TbPO4 in I41/amd, Zr on Tb's site by r2SCAN with HSE06 band edges => full width at half maximum of the emission band at 300 K for hole capture at charge 0 0.70 eV
AgBO2 (silver metaborate) in Cc, N(O), position 4a, x/a = 0.08, y/b = 0.04, z/c = 0.29 by DFT-HSE06 (remark: further charges may be stable) => charge-state transition level (0/-) referenced to the VBM 0.86 eV, charge-state transition level (0/-) under the CBM 1.92 eV
Mg3HgTe4 in P-43m, N(Te) by r2SCAN+rVV10 with HSE06 band edges => charge-state transition level (3+/+) referenced to the VBM 0.12 eV, charge-state transition level (3+/+) under the CBM 1.86 eV, charge-state transition level (0/-) referenced to the VBM 0.43 eV, charge-state transition level (0/-) under the CBM 1.56 eV
Sc3RuC4 in C2/m, (001) surface, ending in half a plane of Sc over Sc, 2 C and Ru by DFT-r2SCAN => mean in-plane tensile surface stress 1.4 N/m